Calculated properties

| Formula | System | Theory | Wiberg bond order from Bi to the ligand's OH | Bi–hydroxido Wiberg BO | Smallest Wiberg bond order among the Bi–OH2 bonds | Maximum bismuth–water bond order (Wiberg) |
|---|---|---|---|---|---|---|
| aqueous species Bi(H2O2)(OH)(H2O)4²⁺ | distorted pentagonal pyramidal, singlet, ligand bound by 1 OH, protonated at O and coordinated O; ligand, in any protonation state: peroxide | ωB97M-V/SMD//B3LYP-D4 with no outer waters | 0.17 | 0.70 | 0.24 | 0.28 |